Simulation summary

According to GW (G0W0 from PBE), monoclinic Cs2Ge2Cl3Br3 (space group Cm) has a calculated energy gap of 1.47 eV.

At the LDA level, orthorhombic MnNiS2 (space group Imma) shows an average volume per atom of 13.0 Å3/atom.

At the EAM (force field) level, cubic MoCu2Al (space group F-43m) shows a G_Hill of 20.72 GPa, a Hill-averaged Young's modulus of 58.26 GPa, an elastic stiffness coefficient c11 of 106.2 GPa, an elastic stiffness coefficient c12 of 101.3 GPa, an elastic stiffness coefficient c44 of 57.88 GPa and an isotropic Poisson ratio (VRH) of 0.406.

At the PBEsol level, HfTaCN (space group P3m1) shows an E_f of -1.21 eV/atom.